Simulation summary

When CaYB2S6 (R-3) is calculated with DFT-r2SCAN, the density is 2.496 g/cm³, the mean distance to the nearest neighbour is 2.004 Å, the lattice constant a is 6.159 Å, the lattice constant c is 20.84 Å and the mean distance from the S site to its first shell of neighbours is 1.807 Å. We ran DFT-r2SCAN on TaCoSi (Cmcm) and found that its density is 11.33 g/cm³, its mean distance to the nearest neighbour is 2.379 Å, its lattice constant a is 3.552 Å, its lattice constant b is 9.050 Å, its lattice constant c is 4.889 Å and its shortest distance from Co to another atom is 2.277 Å. We ran DFT-PBEsol on Co₅Ni₄ (I4/mmm) and found that its density is 9.423 g/cm³, its mean distance to the nearest neighbour is 2.430 Å, its lattice constant a is 7.331 Å, its lattice constant c is 3.472 Å and its mean distance from the Co site to its 12 nearest neighbours is 2.445 Å. We ran DFT-r2SCAN on Pd₂InSn (P4/mmm) and found that its density is 9.952 g/cm³, its mean distance to the nearest neighbour is 2.840 Å, its lattice constant a is 4.146 Å, its lattice constant c is 8.667 Å and its mean distance from the In site to its 12 nearest neighbours is 3.078 Å. We ran DFT-PBEsol on Fr3CuAg2Bi2 (P-1) (P-1 order with 33% unlike pairs) and found that its density is 7.564 g/cm³, its mean distance to the nearest neighbour is 3.144 Å, its lattice constant a is 6.680 Å, its lattice constant b is 6.690 Å and its lattice constant c is 15.84 Å. We ran DFT-PBEsol on TlIH₆ (R3̄m) and found that its density is 6.064 g/cm³, its mean distance to the nearest neighbour is 1.413 Å, its lattice constant a is 4.037 Å, its lattice constant c is 19.63 Å and its mean distance from the H site to its first shell of neighbours is 1.043 Å. We ran DFT-r2SCAN on FePdPt₂Ni₄ (P4̄m2) and found that its density is 12.92 g/cm³, its mean distance to the nearest neighbour is 2.578 Å, its lattice constant a is 3.686 Å, its lattice constant c is 14.89 Å and its mean distance from the Pd site to its 12 nearest neighbours is 2.647 Å. We ran DFT-r2SCAN on CaMg (Pnma) and found that its density is 1.712 g/cm³, its mean distance to the nearest neighbour is 3.356 Å, its lattice constant a is 6.222 Å, its lattice constant b is 5.693 Å, its lattice constant c is 7.053 Å and its mean distance from the Mg site to its 2 nearest neighbours is 3.410 Å. We ran DFT-r2SCAN on Sr₂BaBN₃ (P4/mmm) and found that its density is 4.536 g/cm³, its mean distance to the nearest neighbour is 2.023 Å, its lattice constant a is 3.954 Å, its lattice constant c is 8.558 Å and its mean distance from the Ba site to its 6 nearest neighbours is 2.840 Å. We ran DFT-PBEsol on ScWRu (Imma) and found that its density is 10.79 g/cm³, its lattice constant a is 5.214 Å, its lattice constant b is 5.492 Å and its mean distance from the Ru site to its 12 nearest neighbours is 2.844 Å. When FePt3Ni2 (P1) (Cm order) is calculated with DFT-r2SCAN, the density is 15.54 g/cm³ and the mean distance to the nearest neighbour is 2.561 Å. When CoPt₂Pd₅ (I4/mmm) ((101)-layered antiferromagnetic order) is calculated with DFT-r2SCAN (remark: doubtful: the cells may be in different spin or electronic states, so their differences needn't come from the stated change), the density is 13.85 g/cm³ and the mean distance to the nearest neighbour is 2.713 Å. When Au₃PdSn₃ (R3̄) is calculated with DFT-r2SCAN, the density is 10.98 g/cm³, the mean distance to the nearest neighbour is 2.729 Å, the lattice constant a is 8.021 Å, the lattice constant c is 17.16 Å and the mean distance from the Pd site to its 9 nearest neighbours is 2.909 Å. When MgZn5Se6 (R3) is calculated with DFT-r2SCAN, the density is 4.897 g/cm³, the mean distance to the nearest neighbour is 2.462 Å, the lattice constant a is 6.989 Å, the lattice constant c is 19.84 Å and the mean distance from the Zn site to its 4 nearest neighbours is 2.460 Å. When KRuS₃ (R3̄m) is calculated with DFT-r2SCAN, the density is 3.423 g/cm³, the mean distance to the nearest neighbour is 2.515 Å, the lattice constant a is 6.340 Å, the lattice constant c is 19.77 Å and the mean distance from the K site to its 7 nearest neighbours is 3.294 Å. When C₁₄H₁₄PtO₁₆ (P1̄) is calculated with r2SCAN+rVV10, the density is 2.515 g/cm³, the mean distance to the nearest neighbour is 1.156 Å, the lattice constant a is 5.145 Å, the lattice constant b is 6.525 Å, the lattice constant c is 12.63 Å and the mean distance from the Pt site to its 6 nearest neighbours is 2.151 Å. We ran DFT-r2SCAN on Cr3Pb3STe5 (Cm) and found that its density is 7.160 g/cm³, its mean distance to the nearest neighbour is 2.843 Å, its lattice constant a is 21.78 Å, its lattice constant b is 4.229 Å, its lattice constant c is 7.783 Å and its β of the conventional cell is 110.5 °. When Ag₅FCl₄ (I4/mmm) is calculated with DFT-r2SCAN, the density is 5.455 g/cm³, the mean distance to the nearest neighbour is 2.536 Å, the lattice constant a is 8.998 Å, the lattice constant c is 5.265 Å and the mean distance from the Cl site to its 5 nearest neighbours is 2.696 Å. When Ru₂Co₃Rh (Pmm2) is calculated with DFT-r2SCAN, the density is 10.60 g/cm³, the mean distance to the nearest neighbour is 2.553 Å, the lattice constant a is 2.662 Å, the lattice constant b is 3.620 Å, the lattice constant c is 7.837 Å and the mean distance from the Ru site to its 12 nearest neighbours is 2.621 Å. In experiments on MgIn3 (Pm-3m), a = 4.6 Å (L1_2 (AuCu3 type)). When MgIn3 (Pm-3m) is calculated with DFT-PBEsol, the density is 6.431 g/cm³, the mean distance to the nearest neighbour is 3.229 Å, the lattice constant a is 4.566 Å and the mean distance from the In site to its 12 nearest neighbours is 3.229 Å. We ran DFT-PBEsol on Np2S5 (P42/nmc) and found that its density is 8.364 g/cm³, its mean distance to the nearest neighbour is 2.565 Å, its lattice constant a is 5.067 Å, its lattice constant c is 9.813 Å and its mean distance from the S site to its first shell of neighbours is 2.720 Å. We ran DFT-PBEsol on Cr3SiP (Cmcm) and found that its density is 5.575 g/cm³, its mean distance to the nearest neighbour is 2.307 Å, its lattice constant a is 2.908 Å, its lattice constant b is 12.26 Å, its lattice constant c is 7.186 Å and its mean distance from the Si site to its 6 nearest neighbours is 2.501 Å. When K₂MoBr₅I (I4mm) is calculated with DFT-r2SCAN, the density is 3.818 g/cm³, the mean distance to the nearest neighbour is 2.815 Å, the lattice constant a is 7.299 Å, the lattice constant c is 11.44 Å and the mean distance from the K site to its 12 nearest neighbours is 3.790 Å. We ran r2SCAN+rVV10 on ordered TiS₀.₅Se₁.₅ (Pm) and found that its density is 4.698 g/cm³, its mean distance to the nearest neighbour is 2.483 Å, its lattice constant a is 6.043 Å, its lattice constant b is 3.510 Å, its lattice constant c is 6.078 Å and its β of the conventional cell is 90.07 °.